DFT results

At the optB88-vdW level, VW2 in I4/mmm (+4.5% shear strain between [001] and [110]) shows a DOS within ~0.2 eV of E_F of 0.472 states/eV per atom, an average electron speed at the Fermi level of 6.710 10⁵ m/s, an energy relative to the unstrained structure of 9.154 meV/atom and a τ of 4.194 GPa.

At the DFT (r2SCAN) level, Ta2TiWC2 in P3m1, trigonal (remark: doubtful) shows a room-temperature resistivity of 45.9 μΩ·cm.

At the rVV10 level, ZrTaSe2Te2 in P3m1 shows a lowest zone-center optical phonon frequency (negative if imaginary) of 23.49 cm⁻¹.

According to PET-OMAD-S (machine-learned potential), MoPt2-type WPt2 (external pressure of 8 GPa) has a volume of 14.6 Å³/atom.

According to DFT (r2SCAN), L21 MnCo2Al ((001) plane strained biaxially by +1.6%) has a DOS within ~0.2 eV of E_F of 0.623 states/eV per atom, an average electron speed at the Fermi level of 1.851 10⁵ m/s, a near-E_F spin polarization of 20.62 %, a maximum site-projected spin moment of 2.954 μB, an energy relative to the unstrained structure of 4.955 meV/atom and an average in-plane stress (tensile positive) of 4.373 GPa.

At the DFT (PBEsol) level, Co2Ni2GaHg3 in Fmmm shows a net magnetization of 0.10 μB/atom.

At the r2SCAN+D3(BJ) level, Ba4O3 in P-43m (+2.4% biaxial strain in the (111) plane) shows an energy relative to the unstrained structure of 5.585 meV/atom and an average in-plane stress (tensile positive) of 1.161 GPa.

According to hybrid DFT (HSE06), BaCaSeS in P1, triclinic has a calculated band gap of 2.87 eV.

According to DFT (PBEsol), MgTaPt6 in Cmmm has a heat of formation of -0.60 eV atom⁻¹.

According to rVV10, NS2O in P-1, triclinic (external pressure of 8 GPa) (remark: without LO-TO splitting) has a highest Γ-point phonon frequency of 1099 cm⁻¹.

At the rVV10 level, CaZnSi in Imma, orthorhombic shows a DOS within ~0.2 eV of E_F of 0.335 states/eV per atom.

At the DFT (PBEsol) level, LaInO3 (lanthanum indium oxide) in R-3c, rhombohedral shows an average high-frequency dielectric constant of 4.969, a n_∞ (orientational average) of 2.229 and an optical birefringence (extraordinary minus ordinary) of -0.127.

According to DFT (PBEsol), Ta2RuRh in Fm-3m, cubic has a DOS within ~0.2 eV of E_F of 1.470 states/eV per atom and an average electron speed at the Fermi level of 3.298 10⁵ m/s.

According to GW (G₀W₀@r2SCAN), Cu2GeSSe2 in Cmc21, orthorhombic has a calculated band gap of 0.49 eV.

At the MACE-MPA-0 (machine-learned potential) level, Ti6PdSn2 in P-62m shows a bulk modulus B_0 of 127 GPa.

At the DFT (PBEsol) level, Cu2Al3 in P-3m1, trigonal (+2% strain applied along the [11-20] axis) (remark: without LO-TO splitting) shows a highest Γ-point phonon frequency of 357 cm⁻¹.

According to hybrid DFT (HSE06), Ca2RhPdGa in Imm2, orthorhombic has a DOS within ~0.2 eV of E_F of 0.339 states/eV per atom, a modulus of rigidity (Hill average) of 30.19 GPa, an isotropic Young's modulus in the Voigt–Reuss–Hill (VRH) scheme of 79.06 GPa, a Voigt-Reuss-Hill Poisson ratio ν_VRH of 0.309, a polycrystalline longitudinal elastic wave velocity v_l of 4.411 km/s and a transverse sound velocity v_t of the polycrystalline aggregate of 2.318 km/s.

According to MACE-MPA-0 (machine-learned potential), rock-salt ScSe in Fm-3m (-2% biaxial strain in the (001) plane) (remark: without LO-TO splitting) has a highest Γ-point phonon frequency of 229 cm⁻¹.

According to DFT (r2SCAN), Na3IF2 in P-3m1 has an electron effective mass m* of 0.48 m₀.

At the HISS level, BaScAl in P4/nmm shows a lowest zone-center optical phonon frequency (negative if imaginary) of 72.62 cm⁻¹.

At the hybrid DFT (HSE06) level, Mg2Hg2Se3Te in R3m, rhombohedral ((11-20) plane strained biaxially by -1%) shows a volume of 29.2 Å³/atom.

At the DFT (PBEsol) level, LiCu3TiTe4 in P-43m, cubic ((111) plane strained biaxially by +1.5%) shows a volume of 24.4 Å³/atom.

According to HSE06+BSE, tetragonal barium dioxide in I4/mmm, tetragonal has an E_b (lowest direct exciton) of 1.090 eV and a refractive index at λ = 589 nm from the Bethe–Salpeter equation of 1.910. Measurements on it find a refractive index of 1.775 (at 589 nm, middle principal value).

At the DFT (r2SCAN) level, SrRuGa in P4/nmm, tetragonal shows a c-axis resistivity–mean free path product of 36.93 10⁻¹⁶ Ω m².

At the DFT (r2SCAN) level, PdPt2Te3Se3 in R3, rhombohedral (remark: doubtful: it includes the strain energy of another functional's geometry) shows a heat of formation of -0.38 eV atom⁻¹.

According to optB88-vdW, Ca2P in I41/amd, tetragonal has a DOS within ~0.2 eV of E_F of 0.937 states/eV per atom.

At the vdW-DF level, NaK2I3 in P-3m1, trigonal shows a heat of formation of -1.86 eV atom⁻¹.

According to hybrid DFT (HSE06), Ba3LaO4 in C2/m, monoclinic ((001) plane strained biaxially by -1.5%) has a DOS within ~0.2 eV of E_F of 0.211 states/eV per atom, an energy relative to the unstrained structure of 4.501 meV/atom and an average in-plane stress (tensile positive) of -2.531 GPa.

According to DFT-LDA, AgAlSn in F-43m, cubic has a Debye temperature Θ_D from the average sound velocity of 187.0 K.

According to hybrid DFT (HSE06), La2ScRhZn2 in I4/mmm, tetragonal (remark: doubtful: the cell and its end members may not have kept one structure) has an excess enthalpy over a mechanical mixture of P4/mmm Sc3RhZn2 and P4/mmm La3RhZn2 of 78.79 meV/atom.

At the PET-OMat-S (machine-learned potential) level, LiSr2LaSe4 in P2/m shows a volume of 29.0 Å³/atom.

At the DFT (PBEsol) level, InMnGaF6 in P312 (-1.5% biaxial strain in the (0001) plane) shows a net magnetization of 0.56 μB/atom.